formula	case	theory	remark	²H QCC (C_Q) [MHz]	η (EFG)
non-crystalline In-Ga oxide of metal composition In:Ga = 3:1	H atom (of a hydroxyl; nearest O at 1.003 and 1.65 Å; its O has In at 2.25 Å (which has 6 O), Ga at 2.28 Å (5 O), In at 2.29 Å (4 O)) at interstitial H (charge -1; as a hydroxyl; nearest metals In at 2.6 Å, In at 2.6 Å, In at 2.7 Å, Ga at 2.8 Å and Ga at 2.9 Å)	r2SCAN	such values missed their lab check, which had only other elements; a learned potential made the glass; it may ionize in a larger cell; metals trap two of the electrons, and in HSE06 such forms are almost never as stable as charge +1	0.185	0.06
amorphous mixed oxide of indium, gallium and zinc in the atomic proportions 5:1:6	H atom (neighbours Zn at 1.69 Å (which has 3 O), In at 2.08 Å (4 O), In at 2.15 Å (4 O); nearest O at 2.64 and 2.70 Å) at an O vacancy holding one H (charge +1; as H on metal; the missing O was bonded to 2 In and 2 Zn; nearest metals Zn at 1.9 Å, In at 2.0 Å, In at 2.2 Å, Zn at 2.4 Å and Zn at 3.0 Å)	r2SCAN	such values missed their lab check, which had only other elements; a learned potential made the glass	0.042	0.42
amorphous mixed oxide of indium, gallium and zinc in the atomic proportions 10:1:1	H atom (of a hydroxyl; nearest O at 0.985 and 1.75 Å; its O has In at 2.16 Å (which has 6 O), In at 2.16 Å (6 O), Zn at 2.39 Å (5 O)) at interstitial H (charge +1; as a hydroxyl; nearest metals Zn at 2.2 Å, In at 2.5 Å, In at 2.6 Å, In at 2.7 Å and In at 2.9 Å)	HSE06 on r2SCAN geometries	such values missed their lab check, which had only other elements; a learned potential made the glass	0.229	0.02
low-density non-crystalline InGaZnO4 (mass density 5.53 g/cm³)	H atom (of a hydroxyl; nearest O at 0.982 and 1.89 Å; its O has In at 2.13 Å (which has 5 O), In at 2.16 Å (6 O)) at interstitial H (charge -1; as a hydroxyl; nearest metals Zn at 2.3 Å, In at 2.5 Å, In at 2.6 Å, In at 3.0 Å and Ga at 3.5 Å)	HSE06 on r2SCAN geometries	such values missed their lab check, which had only other elements; a learned potential made the glass; metals trap two of the electrons, and in HSE06 such forms are almost never as stable as charge +1; includes a lasting rearrangement of the glass	0.243	0.03
amorphous mixed oxide of indium, gallium and zinc in the atomic proportions 1:2:1	H atom (of a hydroxyl; nearest O at 0.966 and 2.46 Å; its O has Ga at 1.88 Å (which has 4 O), Ga at 2.04 Å (5 O)) at interstitial H (charge -1; as a hydroxyl; nearest metals Ga at 2.5 Å, Ga at 2.6 Å, Ga at 2.9 Å, Ga at 3.0 Å and Zn at 3.2 Å)	HSE06 on r2SCAN geometries	such values missed their lab check, which had only other elements; a learned potential made the glass; metals trap two of the electrons, and in HSE06 such forms are almost never as stable as charge +1	0.297	0.08
amorphous In-Ga-Zn oxide (In:Ga:Zn = 3:1:2)	H atom (neighbours Zn at 1.68 Å (which has 3 O), In at 1.83 Å (5 O); nearest O at 2.51 and 2.55 Å) at an O vacancy holding one H (charge -1; as H on metal; the missing O was bonded to 3 In and 1 Zn; nearest metals Zn at 1.7 Å, In at 2.1 Å, In at 2.4 Å, In at 2.5 Å and In at 3.5 Å)	HSE06 on r2SCAN geometries	such values missed their lab check, which had only other elements; a learned potential made the glass; it may ionize in a larger cell; metals trap two of the electrons, and in HSE06 such forms are almost never as stable as charge +1	0.057	0.59
amorphous In2O3	H atom (neighbours In at 1.93 Å (which has 5 O), In at 2.03 Å (6 O); nearest O at 2.53 and 2.59 Å) at interstitial H (charge -1; as H on metal; nearest metals In at 1.9 Å, In at 2.0 Å, In at 2.9 Å, In at 3.0 Å and In at 3.2 Å)	r2SCAN	such values missed their lab check, which had only other elements; a learned potential made the glass; usually not the lowest form at this charge; the sign means little, as η is near 1	-0.025	0.90
amorphous mixed oxide of indium, gallium and zinc in the atomic proportions 4:2:3	H atom (of a hydroxyl; nearest O at 1.013 and 1.58 Å; its O has In at 2.08 Å (which has 5 O), In at 2.10 Å (6 O)) at interstitial H (charge -1; as a hydroxyl; nearest metals In at 2.6 Å, In at 2.7 Å, In at 2.8 Å, In at 2.8 Å and Zn at 3.1 Å)	HSE06 on r2SCAN geometries	such values missed their lab check, which had only other elements; a learned potential made the glass; it may ionize in a larger cell; metals trap two of the electrons, and in HSE06 such forms are almost never as stable as charge +1; includes a lasting rearrangement of the glass	0.163	0.14
amorphous In-Zn oxide (In:Zn = 1:1)	H atom (neighbours Zn at 1.88 Å (which has 4 O), In at 1.90 Å (4 O), Zn at 1.93 Å (4 O); nearest O at 2.83 and 2.84 Å) at an O vacancy holding one H (charge +1; as H on metal; the missing O was bonded to 1 In and 3 Zn; nearest metals Zn at 1.9 Å, In at 1.9 Å, Zn at 2.1 Å, Zn at 2.6 Å and Zn at 3.3 Å)	r2SCAN	such values missed their lab check, which had only other elements; a learned potential made the glass	-0.035	0.83
amorphous In-Ga-Zn oxide (In:Ga:Zn = 1:1:4)	H atom (neighbours Zn at 1.65 Å (which has 3 O), In at 2.04 Å (5 O); nearest O at 2.54 and 2.66 Å) at interstitial H (charge -1; as H on metal; nearest metals Zn at 1.7 Å, In at 2.0 Å, Zn at 2.4 Å, Zn at 3.1 Å and Ga at 3.3 Å)	r2SCAN	such values missed their lab check, which had only other elements; a learned potential made the glass; usually not the lowest form at this charge	0.053	0.40
non-crystalline Ga-Zn oxide of metal composition Ga:Zn = 5:1	H atom (neighbours Ga at 1.60 Å (which has 3 O), Zn at 1.84 Å (3 O); nearest O at 2.58 and 2.60 Å) at an O vacancy holding one H (charge +1; as H on metal; the missing O was bonded to 2 Ga and 2 Zn; nearest metals Ga at 1.9 Å, Zn at 2.0 Å, Zn at 2.3 Å, Ga at 2.4 Å and Ga at 3.2 Å)	LAK on r2SCAN geometries	such values missed their lab check, which had only other elements; a learned potential made the glass	0.090	0.02
amorphous mixed oxide of indium, gallium and zinc in the atomic proportions 2:1:1	H atom (neighbours In at 1.74 Å (which has 4 O); nearest O at 2.37 and 2.73 Å) at interstitial H (charge -1; as H on metal; nearest metals In at 1.7 Å, Zn at 2.3 Å, Ga at 3.0 Å, In at 3.4 Å and In at 3.4 Å)	r2SCAN	such values missed their lab check, which had only other elements; a learned potential made the glass; usually not the lowest form at this charge	0.060	0.10
amorphous mixed oxide of indium, gallium and zinc in the atomic proportions 3:2:1	H atom (of a hydroxyl; nearest O at 0.979 and 1.93 Å; its O has In at 2.10 Å (which has 5 O), Zn at 2.17 Å (5 O), In at 2.41 Å (4 O)) at interstitial H (charge -1; as a hydroxyl; nearest metals Zn at 2.3 Å, In at 2.5 Å, Ga at 2.6 Å, In at 2.8 Å and In at 3.4 Å)	LAK on r2SCAN geometries	such values missed their lab check, which had only other elements; a learned potential made the glass; it may ionize in a larger cell; metals trap two of the electrons, and in HSE06 such forms are almost never as stable as charge +1	0.256	0.02
amorphous mixed oxide of indium, gallium and zinc in the atomic proportions 1:3:6	H atom (of a hydroxyl; nearest O at 0.988 and 1.82 Å; its O has Ga at 1.89 Å (which has 3 O), Ga at 1.95 Å (4 O)) at an O vacancy holding two H (charge +2; as one H on metal and a hydroxyl; the missing O was bonded to 1 Ga and 3 Zn; nearest metals Ga at 1.7 Å, Zn at 2.0 Å, Zn at 2.1 Å, Zn at 2.4 Å and Ga at 3.3 Å)	r2SCAN	such values missed their lab check, which had only other elements; a learned potential made the glass; includes a lasting rearrangement of the glass	0.228	0.11
non-crystalline In-Zn oxide of metal composition In:Zn = 2:1	H atom (neighbours Zn at 1.74 Å (which has 4 O), In at 1.89 Å (4 O); nearest O at 2.73 and 2.82 Å) at an O vacancy holding one H (charge +1; as H on metal; the missing O was bonded to 2 In and 2 Zn; nearest metals In at 2.1 Å, Zn at 2.2 Å, Zn at 2.6 Å, In at 2.6 Å and Zn at 3.3 Å)	LAK on r2SCAN geometries	such values missed their lab check, which had only other elements; a learned potential made the glass	0.065	0.16
amorphous mixed oxide of indium, gallium and zinc in the atomic proportions 2:2:1	H atom (neighbours Ga at 1.75 Å (which has 4 O), Zn at 1.85 Å (4 O), In at 2.04 Å (5 O); nearest O at 2.40 and 2.49 Å) at interstitial H (charge -1; as H on metal; nearest metals Ga at 1.8 Å, Zn at 1.9 Å, In at 2.0 Å, Ga at 3.3 Å and Zn at 3.7 Å)	HSE06 on r2SCAN geometries	such values missed their lab check, which had only other elements; a learned potential made the glass; usually not the lowest form at this charge	-0.035	0.53
non-crystalline In-Ga oxide of metal composition In:Ga = 1:5	H atom (of a hydroxyl; nearest O at 0.992 and 1.61 Å; its O has Ga at 1.97 Å (which has 6 O), In at 2.21 Å (5 O), In at 2.63 Å (5 O)) at interstitial H (charge -1; as a hydroxyl; nearest metals Ga at 2.4 Å, Ga at 2.4 Å, In at 2.5 Å, In at 2.6 Å and Ga at 3.0 Å)	r2SCAN	such values missed their lab check, which had only other elements; a learned potential made the glass; metals trap two of the electrons, and in HSE06 such forms are almost never as stable as charge +1	0.204	0.09
amorphous mixed oxide of indium, gallium and zinc in the atomic proportions 1:3:2	H atom (of a hydroxyl; nearest O at 0.972 and 2.07 Å; its O has Zn at 2.02 Å (which has 4 O), Ga at 2.14 Å (6 O), In at 2.28 Å (5 O)) at interstitial H (charge +1; as a hydroxyl; nearest metals Zn at 2.4 Å, Zn at 2.5 Å, Ga at 2.6 Å, Zn at 2.7 Å and In at 2.7 Å)	HSE06 on r2SCAN geometries	such values missed their lab check, which had only other elements; a learned potential made the glass	0.278	0.06
amorphous In-Ga-Zn oxide (In:Ga:Zn = 5:1:3)	H atom (neighbours In at 1.85 Å (which has 4 O), In at 2.17 Å (5 O); nearest O at 2.79 and 2.86 Å) at an O vacancy holding one H (charge +1; as H on metal; the missing O was bonded to 3 In and 1 Zn; nearest metals In at 1.9 Å, In at 2.5 Å, In at 2.5 Å, Zn at 2.6 Å and In at 3.3 Å)	HSE06 on r2SCAN geometries	such values missed their lab check, which had only other elements; a learned potential made the glass; includes a lasting rearrangement of the glass	0.056	0.02
amorphous Ga2O3	H atom (neighbours Ga at 1.58 Å (which has 4 O); nearest O at 2.46 and 2.58 Å) at interstitial H (charge -1; as H on metal; nearest metals Ga at 1.6 Å, Ga at 2.5 Å, Ga at 2.6 Å, Ga at 2.8 Å and Ga at 3.7 Å)	LAK on r2SCAN geometries	such values missed their lab check, which had only other elements; a learned potential made the glass; usually not the lowest form at this charge; includes a lasting rearrangement of the glass	0.067	0.10
non-crystalline Ga-Zn oxide of metal composition Ga:Zn = 1:1	H atom (neighbours Ga at 1.56 Å (which has 3 O); nearest O at 2.74 and 2.89 Å) at an O vacancy holding two H (charge +2; as one H on metal and a hydroxyl; the missing O was bonded to 2 Ga and 2 Zn; nearest metals Ga at 1.8 Å, Zn at 2.6 Å, Zn at 2.9 Å, Ga at 3.0 Å and Zn at 3.1 Å)	HSE06 on r2SCAN geometries	such values missed their lab check, which had only other elements; a learned potential made the glass	0.076	0.04
amorphous mixed oxide of indium, gallium and zinc in the atomic proportions 2:1:3	H atom (neighbours Ga at 1.82 Å (which has 4 O), In at 1.88 Å (5 O); nearest O at 2.37 and 2.42 Å; H at 1.58 Å) at an O vacancy holding two H (charge +2; as one H on metal and a hydroxyl; the missing O was bonded to 1 In and 3 Zn; nearest metals Zn at 1.7 Å, Zn at 2.2 Å, Zn at 2.2 Å, In at 2.5 Å and Zn at 3.0 Å)	r2SCAN	such values missed their lab check, which had only other elements; a learned potential made the glass	0.065	0.28
amorphous Ga-Zn oxide (Ga:Zn = 1:5)	H atom (of a hydroxyl; nearest O at 0.968 and 2.34 Å; its O has Zn at 1.98 Å (which has 4 O), Zn at 2.04 Å (4 O); H at 1.86 Å) at an O vacancy holding two H (charge +2; as one H on metal and a hydroxyl; the missing O was bonded to 2 Ga and 1 Zn; nearest metals Ga at 1.4 Å, Zn at 1.9 Å, Ga at 2.3 Å, Zn at 3.6 Å and Zn at 3.6 Å)	LAK on r2SCAN geometries	such values missed their lab check, which had only other elements; a learned potential made the glass; includes a lasting rearrangement of the glass	0.291	0.03
amorphous In-Ga-Zn oxide (In:Ga:Zn = 1:1:2)	H atom (neighbours Zn at 1.65 Å (which has 3 O), Zn at 1.69 Å (3 O); nearest O at 2.69 and 2.83 Å) at an O vacancy holding one H (charge -1; as H on metal; the missing O was bonded to 1 In, 1 Ga and 2 Zn; nearest metals Zn at 1.9 Å, Zn at 1.9 Å, In at 2.5 Å, Ga at 2.9 Å and In at 3.4 Å)	r2SCAN	such values missed their lab check, which had only other elements; a learned potential made the glass; it may ionize in a larger cell; metals trap two of the electrons, and in HSE06 such forms are almost never as stable as charge +1; includes a lasting rearrangement of the glass	0.060	0.55
amorphous In-Ga oxide (In:Ga = 1:2)	H atom (of a hydroxyl; nearest O at 0.989 and 1.80 Å; its O has In at 2.16 Å (which has 6 O), In at 2.20 Å (5 O), Ga at 2.26 Å (6 O)) at interstitial H (charge +1; as a hydroxyl; nearest metals Ga at 2.3 Å, In at 2.5 Å, In at 2.5 Å, Ga at 2.7 Å and Ga at 2.9 Å)	HSE06 on r2SCAN geometries	such values missed their lab check, which had only other elements; a learned potential made the glass	0.220	0.08
non-crystalline In-Ga oxide of metal composition In:Ga = 2:1	H atom (of a hydroxyl; nearest O at 1.012 and 1.49 Å; its O has Ga at 1.94 Å (which has 5 O), In at 2.33 Å (6 O), In at 2.62 Å (4 O)) at interstitial H (charge -1; as a hydroxyl; nearest metals Ga at 2.4 Å, In at 2.5 Å, Ga at 2.6 Å, In at 2.6 Å and In at 2.7 Å)	LAK on r2SCAN geometries	such values missed their lab check, which had only other elements; a learned potential made the glass; metals trap two of the electrons, and in HSE06 such forms are almost never as stable as charge +1	0.151	0.13